First-principles data

AgIn3P2Te2 in P-4m2, Al_{i} center by r2SCAN+rVV10 (remark: with one In atom pushed out of its site, may include the filling of a band, with the framework broken) → single-atom aluminum binding energy in the host -1.44 eV
Zr7O8N4 in P1, Al_{i} center by r²SCAN (remark: may include the filling of a band) → single-atom aluminum binding energy in the host -2.82 eV, insertion voltage for a single Al atom -0.94 V
ZnBeGe2N4 in I-4, Al_{i} center by r²SCAN (remark: with one Be atom pushed out of its site, may include the filling of a band, with the framework broken) → single-atom aluminum binding energy in the host -4.46 eV
InGaN2 in Pmc21, interstitial Al by r²SCAN (remark: may include the filling of a band, with the framework broken) → single-atom aluminum binding energy in the host -3.51 eV
ZnIn2GeN4 in I-42m, Al_{i} center by r²SCAN (remark: with one Ge atom pushed out of its site, may include the filling of a band, with the framework broken) → single-atom aluminum binding energy in the host -1.96 eV
Hf12TiN7 in R-3, Al_{i} center by r²SCAN → single-atom aluminum binding energy in the host -3.22 eV, insertion voltage for a single Al atom -1.07 V, volume change on inserting one Al atom 19.9 Å³, change in the cell's net magnetic moment due to a single aluminum interstitial 0.00 μ_B
Nb2C (diniobium carbide) in P-3m1, Al_{i} center by r²SCAN → single-atom aluminum binding energy in the host -3.54 eV, insertion voltage for a single Al atom -1.18 V, volume change on inserting one Al atom 18.1 Å³, change in the cell's net magnetic moment due to a single aluminum interstitial 0.00 μ_B
Y3Zn7Ga4 in C2/m, Al_{i} center by r²SCAN (remark: with one Zn atom pushed out of its site, with the framework broken) → single-atom aluminum binding energy in the host -0.57 eV